- Cs4SnF3 in I-43m: r2SCAN meta-GGA density ρ 4.48 g/cm³, formation energy with respect to competing phases 51 meV per atom, cohesive energy of the solid 3.27 eV per atom
- Zn2CuSr3Si3 in No. 63: DFT-LDA density ρ 4.55 g/cm³, formation energy with respect to competing phases 4 meV per atom, total DOS at the Fermi energy 0.22 per eV per atom
- TaTeS in No. 166, no spin: optB86b-vdW density ρ 8.24 g/cm³, total DOS at the Fermi energy 1.239 per eV per atom
- MoNbTiN3 in No. 161: r2SCAN meta-GGA density ρ 7.59 g/cm³, formation energy with respect to competing phases 149 meV per atom, cohesive energy of the solid 6.32 eV per atom, total DOS at the Fermi energy 0.27 per eV per atom
- BiSbTeSe2 in No. 160: r2SCAN+rVV10 density ρ 6.83 g/cm³, formation energy with respect to competing phases -3 meV per atom, cohesive energy of the solid 2.97 eV per atom
- NdBN3H3 in No. 176: r2SCAN meta-GGA density ρ 3.84 g/cm³, formation energy with respect to competing phases 25 meV per atom
- Al2HgGeAs4 in No. 121: r2SCAN+rVV10 density ρ 5.49 g/cm³, formation energy with respect to competing phases 37 meV per atom, cohesive energy of the solid 3.36 eV per atom
- PtSiS in No. 29: DFT (PBEsol) density ρ 8.83 g/cm³, formation energy with respect to competing phases -110 meV per atom
- laitakarite (Bi4Se2S): r2SCAN+rVV10 density ρ 8.13 g/cm³, formation energy with respect to competing phases 11 meV per atom, cohesive energy of the solid 2.97 eV per atom, total DOS at the Fermi energy 0.08 per eV per atom [observed: density 8.28 g/cm³ (laitakarite)]
- YScS3 in Fddd: r2SCAN meta-GGA density ρ 3.26 g/cm³, formation energy with respect to competing phases 49 meV per atom, cohesive energy of the solid 5.65 eV per atom [observed: YScS3 (orthorhombic, Pna21): density 3.63 g/cm³ (single crystal, X-ray density)]
- ζ-vanadia in No. 12: r2SCAN+U density ρ 3.46 g/cm³, formation energy with respect to competing phases 33 meV per atom [observed: V2O5 (orthorhombic, Pmmn): density 3.36 g/cm³]
- RhAg12Au7Zn8 in R3m: r2SCAN meta-GGA density ρ 11.94 g/cm³, formation energy with respect to competing phases 110 meV per atom, cohesive energy of the solid 2.76 eV per atom, total DOS at the Fermi energy 0.29 per eV per atom